Computed values

## Fr5Br4I in Immm
HSEsol results
calculated band gap Eg: 4.3 eV

## U3HfN4 in Pm-3m, #221
LDA results
formation energy per atom: -1.6 eV atom⁻¹

## TlY3 in R-3m, #166, point defect Hg(Tl), biaxial ε∥ = +0.75% on (111), doping level 1/9
PBEsol results
unit cell dimension a: 6.816 Å
c: 8.236 Å
mean dopant-site bond length (CN = 12): 3.376 Å
ΔV_atom/V_atom: -0.185 %

## Sn4GeS4Se6 in P3m1, neutral Se-on-Sn antisite (site 2 of 4), 45-atom cell, from the pure elements
MS-PBEl results
remark: doubtful: it includes the strain energy of another functional's geometry
E_f: 1.6 eV

## Zn3Cd3S2Se4 in P3m1, #156, point defect Cd(Zn)^0 (next to 3 S and 1 Se), 48 atoms per supercell
PBEsol results
calculated largest spacing between adjacent energy levels near the Fermi level: 0.737 eV
calculated electronic gap between occupied and empty levels: 0.737 eV

## ScAu3 in Pmmn, (100) surface, 4.8 Å film
WC results
DOS near EF (about ±0.2 eV): 0.460 states/eV per atom

## B4N3P in Amm2, #38, point defect C(P), 1 out of 8
HSE06 results
remark: doubtful: it includes the strain energy of another functional's geometry
substitution energy E_sub: -2.8 eV

## GaZnSr in P63/mmc, #194
mBEEF results
DOS near EF (about ±0.4 eV): 0.658 states/eV per atom

## PdIrGe2 in Pmn21, #31, (100) surface plane, 3.6 Å thick layer
LDA results
DOS near EF (about ±0.2 eV): 0.650 states/eV per atom

## VNi3 in Pmmn, (001) surface, 8.7 Å film
HSE12 results
remark: doubtful: it includes the strain energy of another functional's geometry
E_surf: 2.4 J m-2

## TaMoTe4, sheet
optPBE-vdW results
workfunction: 5.1 eV

## ZrV2MnO6 in R3, #146
r2SCAN results
calculated largest spacing between adjacent energy levels near the Fermi level: 0.292 eV
calculated electronic gap between occupied and empty levels: 0.000 eV